First-principles data

We ran r2SCAN+rVV10 on monoclinic F2 H4 O1 (space group #14) and found that its modulus of rigidity (G) is 8.8 GPa, its E is 22.7 GPa, its ν is 0.29, its density is 1.82 g/cm³, its K is 17.0 GPa and its universal elastic anisotropy index is 0.81.

We ran DFT-r2SCAN on orthorhombic V-Ir compound V$_3$Ir$_5$ (space group #38) and found that its modulus of rigidity (G) is 169 GPa, its E is 429 GPa, its ν is 0.27, its density is 16.8 g/cm³, its K is 312 GPa and its universal elastic anisotropy index is 0.15.

When TiPdPtZn (space group I-4m2) is calculated with DFT-r2SCAN, the modulus of rigidity (G) is 69.4 GPa, the E is 186 GPa, the ν is 0.34, the density is 11.8 g/cm³, the K is 192 GPa and the universal elastic anisotropy index is 1.6.

We ran DFT-r2SCAN on monoclinic copper palladium oxide CuPd$_2$O$_5$ (space group #15) and found that its modulus of rigidity (G) is 71.1 GPa, its E is 189 GPa, its ν is 0.33, its density is 6.93 g/cm³, its K is 183 GPa and its universal elastic anisotropy index is 1.0.

We ran r2SCAN+rVV10 on cubic Ca6 N1 S1 Sn2 (space group #225) and found that its modulus of rigidity (G) is 33.8 GPa, its E is 83.2 GPa, its ν is 0.23, its density is 3.36 g/cm³, its K is 51.3 GPa and its universal elastic anisotropy index is 0.01.

We ran DFT-r2SCAN on tetragonal lanthanum nickel zinc germanide La$_2$Ni$_3$ZnGe$_4$ (space group #115) and found that its modulus of rigidity (G) is 58.7 GPa, its E is 150 GPa, its ν is 0.28, its density is 7.66 g/cm³, its K is 112 GPa and its universal elastic anisotropy index is 0.32.

We ran DFT-r2SCAN on monoclinic Y-Au-Al compound YAu$_3$Al (space group #11) and found that its modulus of rigidity (G) is 28.3 GPa, its E is 78.4 GPa, its ν is 0.39, its density is 12.1 g/cm³, its K is 115 GPa and its universal elastic anisotropy index is 3.4.

We ran DFT-r2SCAN on trigonal C1 Hf1 Se1 Zr1 (space group #164) and found that its modulus of rigidity (G) is 115 GPa, its E is 279 GPa, its ν is 0.22, its density is 9.26 g/cm³, its K is 163 GPa and its universal elastic anisotropy index is 0.07.